Within RPBE on r²SCAN geometries, vacancy-mediated migration of zinc in orthorhombic MoN (Pnma, No. 62) (substituting for Mo, with an Mo vacancy partner, cell setting b < c < a) (remark: not checked against measurements; the perfect host can distort, which makes this less sure; a structure wasn't relaxed in its final electronic state) is found to have a solute-vacancy binding energy (positive if they attract) of 0.41 eV. Vacancy-mediated migration of gold in tetragonal TiTaN₂ (I4₁/amd, No. 141) (ordered compound, not a random alloy, X_N–V_N pair (X = migrating atom)) was studied in optB86b-vdW on r²SCAN geometries (remark: not checked against measurements), where its solute-vacancy binding energy (positive if they attract) equals 0.59 eV. Within PBEsol on r²SCAN geometries, vacancy-mediated migration of osmium in cubic ZrC (Fm-3m, No. 225) (substitutional on the C site, paired with V_C) (remark: not checked against measurements) is found to have a solute-vacancy binding energy (positive if they attract) of 0.67 eV. Within optB86b-vdW on r²SCAN geometries, Mg migration by the vacancy mechanism in TiSi2 (Cmcm) (on Si's site, paired with a vacancy of Si, axes a < c < b) (remark: not checked against measurements) is found to have a solute-vacancy binding energy (positive if they attract) of 0.05 eV. Within RPBE on r²SCAN geometries, vacancy-mediated migration of gallium in orthorhombic TiSi (Pnma, No. 62) (substituting for Si, with an Si vacancy partner, cell setting b < c < a) (remark: not checked against measurements) is found to have a solute-vacancy binding energy (positive if they attract) of -0.02 eV. Within r2SCAN, vacancy-mediated migration of palladium in cubic HfN (Fm-3m, No. 225) (substitutional on the N site, paired with V_N) (remark: not checked against measurements) is found to have a solute-vacancy binding energy (positive if they attract) of 0.05 eV. Within optB86b-vdW on r²SCAN geometries, vacancy-mediated migration of copper in tetragonal NbAl₃ (I4/mmm, No. 139) (substitutional on the Al site, paired with V_Al) (remark: not checked against measurements) is found to have a solute-vacancy binding energy (positive if they attract) of -0.16 eV. Within RPBE on r²SCAN geometries, vacancy-mediated migration of niobium in trigonal Ta₂C (P-3m1, No. 164) (substitutional on the Ta site, paired with V_Ta) (remark: not checked against measurements) is found to have a solute-vacancy binding energy (positive if they attract) of 0.06 eV. Vacancy-mediated migration of copper in cubic ScAl (Pm-3m, No. 221) (substitutional on the Al site, paired with V_Al) was studied in RPBE on r²SCAN geometries (remark: not checked against measurements), where its solute-vacancy binding energy (positive if they attract) equals -0.06 eV. Ir migration by the vacancy mechanism in NbB2 (P6/mmm) (on Nb's site, paired with a vacancy of Nb) was studied in r2SCAN (remark: not checked against measurements; the ideal crystal is unstable in this method), where its solute-vacancy binding energy (positive if they attract) equals 0.21 eV. Within PBEsol on r²SCAN geometries, vacancy-mediated migration of platinum in trigonal Nb₂N (P-31m, No. 162) (substitutional on the Nb site, paired with V_Nb) (remark: not checked against measurements) is found to have a solute-vacancy binding energy (positive if they attract) of 0.26 eV. Within optB86b-vdW on r²SCAN geometries, Cr migration by the vacancy mechanism in Ru2Al3 (I4/mmm) (on Ru's site, paired with a vacancy of Ru) (remark: not checked against measurements) is found to have a solute-vacancy binding energy (positive if they attract) of 0.03 eV. Vacancy-mediated migration of titanium in trigonal Ni₂Al₃ (P-3m1, No. 164) (substitutional on the Al site, paired with V_Al) was studied in RPBE on r²SCAN geometries (remark: not checked against measurements), where its solute-vacancy binding energy (positive if they attract) equals 0.10 eV. Vacancy-mediated migration of yttrium in tetragonal Nb₄N₃ (I4/mmm, No. 139) (substitutional on the Nb site, paired with V_Nb) was studied in optB86b-vdW on r²SCAN geometries (remark: not checked against measurements), where its solute-vacancy binding energy (positive if they attract) equals 0.06 eV. Vacancy-mediated migration of nickel in hexagonal MoP (P-6m2, No. 187) (substitutional on the Mo site, paired with V_Mo) was studied in r2SCAN (remark: not checked against measurements), where its solute-vacancy binding energy (positive if they attract) equals 0.13 eV. Within r2SCAN, vacancy-mediated migration of iron in trigonal W₂C (P-31m, No. 162) (substitutional on the W site, paired with V_W) (remark: not checked against measurements) is found to have a solute-vacancy binding energy (positive if they attract) of 0.15 eV. Within PBEsol on r²SCAN geometries, vacancy-mediated migration of zirconium in tetragonal WSi₂ (I4/mmm, No. 139) (substitutional on the W site, paired with V_W) (remark: not checked against measurements; may not be converged with the cell's size) is found to have a solute-vacancy binding energy (positive if they attract) of 0.07 eV. Within RPBE on r²SCAN geometries, Zn migration by the vacancy mechanism in Pd2Si (P-62m) (on Pd's site, paired with a vacancy of Pd) (remark: not checked against measurements) is found to have a solute-vacancy binding energy (positive if they attract) of 0.05 eV. Vacancy-mediated migration of iron in cubic HfC (Fm-3m, No. 225) (substitutional on the Hf site, paired with V_Hf) was studied in PBEsol on r²SCAN geometries (remark: not checked against measurements), where its solute-vacancy binding energy (positive if they attract) equals 1.27 eV. Within PBEsol on r²SCAN geometries, vacancy-mediated migration of manganese in hexagonal TiB₂ (P6/mmm, No. 191) (substitutional on the Ti site, paired with V_Ti) (remark: not checked against measurements; may not be converged with the cell's size) is found to have a solute-vacancy binding energy (positive if they attract) of 0.36 eV. Vacancy-mediated migration of osmium in hexagonal WC (P-6m2, No. 187) (substitutional on the C site, paired with V_C) was studied in optB86b-vdW on r²SCAN geometries (remark: not checked against measurements; the host rearranges differently round the pair and the lone vacancy), where its solute-vacancy binding energy (positive if they attract) equals 1.55 eV. Within PBEsol on r²SCAN geometries, vacancy-mediated migration of palladium in orthorhombic ZrSi₂ (Cmcm, No. 63) (replacing Zr, paired with a vacancy on the Zr sublattice, axis lengths c < a < b) (remark: not checked against measurements) is found to have a solute-vacancy binding energy (positive if they attract) of -0.04 eV. Within RPBE on r²SCAN geometries, Y migration by the vacancy mechanism in Ta2AlC (P63/mmc) (starting from Y on Al's site and a vacancy of Al, whose lowest pair has Y moved to Ta's site) (remark: not checked against measurements; the host rearranges differently round the pair and the lone vacancy) is found to have a solute-vacancy binding energy (positive if they attract) of 0.39 eV. Within PBEsol on r²SCAN geometries, Fe migration by the vacancy mechanism in TaC (Fm-3m) (on C's site, paired with a vacancy of C) (remark: not checked against measurements) is found to have a solute-vacancy binding energy (positive if they attract) of 0.07 eV. Vacancy-mediated migration of antimony in cubic CoSi₂ (Fm-3m, No. 225) (substitutional on the Si site, paired with V_Si) was studied in r2SCAN (remark: not checked against measurements), where its solute-vacancy binding energy (positive if they attract) equals 0.36 eV. Within RPBE on r²SCAN geometries, vacancy-mediated migration of osmium in hexagonal V₂AlC (P6₃/mmc, No. 194) (substitutional on the Al site, paired with V_Al) (remark: not checked against measurements) is found to have a solute-vacancy binding energy (positive if they attract) of -0.03 eV. Vacancy-mediated migration of sodium in cubic RuTi (Pm-3m, No. 221) (substitutional on the Ru site, paired with V_Ru) was studied in optB86b-vdW on r²SCAN geometries (remark: not checked against measurements), where its solute-vacancy binding energy (positive if they attract) equals 0.07 eV. Within optB86b-vdW on r²SCAN geometries, vacancy-mediated migration of ruthenium in cubic AuAl₂ (Fm-3m, No. 225) (substitutional on the Al site, paired with V_Al) (remark: not checked against measurements) is found to have a solute-vacancy binding energy (positive if they attract) of 1.61 eV. Within optB86b-vdW on r²SCAN geometries, vacancy-mediated migration of hafnium in cubic Ni₃Si (Pm-3m, No. 221) (from substitutional Hf on the Ni sublattice plus an Ni vacancy, the most stable pair having Hf on an Si site) (remark: not checked against measurements; the host rearranges differently round the pair and the lone vacancy) is found to have a solute-vacancy binding energy (positive if they attract) of 0.53 eV. Within PBEsol on r²SCAN geometries, Cr migration by the vacancy mechanism in Ti5Si3 (P63/mcm) (on Ti's site, paired with a vacancy of Ti) (remark: not checked against measurements) is found to have a solute-vacancy binding energy (positive if they attract) of 0.03 eV. Vacancy-mediated migration of magnesium in cubic Mo₃Al (Pm-3n, No. 223) (substitutional on the Mo site, paired with V_Mo) was studied in PBEsol on r²SCAN geometries (remark: not checked against measurements), where its solute-vacancy binding energy (positive if they attract) equals 1.11 eV. Within PBEsol on r²SCAN geometries, vacancy-mediated migration of germanium in cubic RuSi (Pm-3m, No. 221) (substitutional on the Si site, paired with V_Si) (remark: not checked against measurements) is found to have a solute-vacancy binding energy (positive if they attract) of 0.06 eV.